Calculated properties

r2SCAN+rVV10 run on C11H18N2Sn in No. 2 finished: cell volume per atom = 8.8 A^3/atom